DFT results

Formula & Space group & System & Method & Remark & Result \\
\hline
ditantalum carbide (Ta$_2$C) & P$\bar{3}$m1 & Ga dissolved, Δμ$_i$ ≤ 0 and vacancy E$_f$ ≥ 0 as the only bounds on the rich limits, no limits from other compounds & PBEsol on r2SCAN geometries & the same calculation in r2SCAN missed its lab check & Ta-rich equilibrium activation enthalpy of diffusion via V_Ta, with its most stable site as the zero of energy 8.53 eV; equilibrium activation energy Q for diffusion via Ta vacancies in the C-rich limit, measured from its lowest-energy site 7.53 eV \\
tantalum mononitride (TaN) & P$\bar{6}$2m & Co dissolved, Δμ$_i$ ≤ 0 and vacancy E$_f$ ≥ 0 as the only bounds on the rich limits, no limits from other compounds & optB86b-vdW on r2SCAN geometries & the same calculation in r2SCAN missed its lab check; may not be converged with the cell's size; this route is in doubt & Ta-rich equilibrium activation enthalpy of diffusion via V_Ta, with its most stable site as the zero of energy 6.43 eV; equilibrium activation energy Q for diffusion via Ta vacancies in the N-rich limit, measured from its lowest-energy site 3.75 eV \\